DFT results

- distorted cubic TaN(100), bare, reaction HfCp2Cl2 → Hf(C5H5)Cl2* + C5H5* (HfCp2Cl2 = dichlorobis(cyclopentadienyl)hafnium), in-plane cell area 1.54 nm²: r2SCAN+rVV10 (remark: this method missed its lab check on barriers; a higher saddle may lie on the way; a structure isn't fully relaxed; the ideal slab's distortion is peculiar to this cell; the saddle covers only part of the step) transition-state energy (relative to the separated reactants) -2.15 eV
- clean (110) surface of tungsten, reaction Hf(NMe2)4 → C8H23HfN4* + H* (by C-H scission; Hf(NMe2)4 = tetrakis(dimethylamido)hafnium) at a full inhibitor layer of pinacolborane (bound by HBpin → BC6H12O2* + ½ H2; 2.7 per nm²), less one molecule per cell,, in-plane cell area 1.48 nm²: r2SCAN+rVV10 (remark: not checked against measurements) transition-state energy (relative to the separated reactants) -0.53 eV, activation barrier (from the adsorbed state) 0.64 eV, shift of the transition-state energy by the inhibitor (inhibited less uninhibited surface, each at its best site) 3.09 eV
- bare Cu(111), tricarbonyl(trimethylenemethane)ruthenium adsorbed on a full inhibitor layer of isopropanol (bound by iPrOH → C3H7O* + ½ H2; 3.4 per nm²), 1.48 nm² cell, gas at 10 Pa: transition-state theory on rev-vdW-DF2//r2SCAN+rVV10 (remark: not checked against measurements; with estimated vibrations) log10 of the equilibrium fractional coverage by the intact molecule, ignoring reactions (250 °C) -10.4
- amorphous HfO2 with 6.7 OH per nm², reaction Hf(NMe2)4 → HfC8H24N4(H)* (in which the surface's O-H bond parts, with what it took from the surface in brackets; Hf(NMe2)4 = tetrakis(dimethylamido)hafnium) at a full inhibitor layer of CF3C2H4SH (bound by CF3C2H4SH + OH* → C3H4SF3* + H2O; 3.3 per nm²), 1.19 nm² cell, gas at 10 Pa: transition-state theory on optB88-vdW//r2SCAN+rVV10 (remark: not checked against measurements; from a constrained structure, not a true saddle; one patch of a glass that a learned potential made; with estimated vibrations) Arrhenius activation energy of the reaction from the adsorbed state (250 °C) 0.29 eV, log10 of the rate constant of the reaction from the adsorbed state in s⁻¹ (250 °C) 7.1, log10 of the reverse rate constant in s⁻¹ (250 °C) 7.3, log10 of the forward rate per site in s⁻¹, ignoring the reverse reaction (250 °C) 1.2
- O-terminated TiN(111) with 1 ML O on the sites of the next N layer and H on 1/3 of the O atoms, reaction O-H* + Ru(EtCp)2 → O-Ru(EtCp)* + EtCpH (Ru(EtCp)2 = bis(ethylcyclopentadienyl)ruthenium) at a full inhibitor layer of 3-hexyne (bound by hexyne + H* → C6H11*; 3.1 per nm²), 10 Pa gas pressure, 1.62 nm² cell: transition-state theory on optB88-vdW//r2SCAN+rVV10 (remark: not checked against measurements; from a constrained structure, not a true saddle; the final products' energy is unknown; with estimated vibrations) log10 of the net rate per site in s⁻¹, ignoring competing reactions (150 °C) -53.4, log10 of the net rate per site in s⁻¹, ignoring competing reactions (250 °C) -43.3, log10 of the net rate per site in s⁻¹, ignoring competing reactions (350 °C) -36.5
- (0001) surface of β-Si₃N₄ bearing 6.0 Si-H bonds and 6.0 NH groups per square nanometer, reaction Si-H* + MoF6 → Si-F* + MoHF5, in-plane cell area 1.50 nm²: rev-vdW-DF2//r2SCAN+rVV10 (remark: r2SCAN+rVV10 missed its lab check on barriers) transition-state energy (relative to the separated reactants) 0.48 eV
- bare C54-TiSi2(001), reaction Hf(NMe2)4 → C8H23HfN4* + H* (by C-H scission; Hf(NMe2)4 = tetrakis(dimethylamido)hafnium) at a full inhibitor layer of ethanol (bound by EtOH → C2H5O* + H*; 5.1 per nm²), less one molecule per cell,, 1.57 nm² cell: optB88-vdW//r2SCAN+rVV10 (remark: not checked against measurements; a lower path may exist; the inhibitors move aside, over an unknown barrier; the slab has a lower form) transition-state energy (relative to the separated reactants) 0.77 eV, activation barrier (from the adsorbed state) 1.82 eV, shift of the transition-state energy by the inhibitor (inhibited less uninhibited surface, each at its best site) 3.08 eV
- bare Cu(111) versus amorphous SiO2 with 4.1 OH per nm², initial uptake of TiI4 with no inhibitor, precursor at 10 Pa: transition-state theory on rev-vdW-DF2//r2SCAN+rVV10 (no better than guessing on published processes) (remark: this method missed its lab check on sticking probabilities; first steps on ideal surfaces, not a film's selectivity; one patch of a glass that a learned potential made; the limits are for a further step that takes 1 s or no time; the slab has a lower form; this approach missed its lab check on selectivity; uptake on Cu(111) may be too high; uptake on SiO2 may be too low) lower limit of log10 of the uptake rate on Cu(111) over that on SiO2 (550 °C) 1.0, upper limit of log10 of the uptake rate on Cu(111) over that on SiO2 (550 °C) 4.1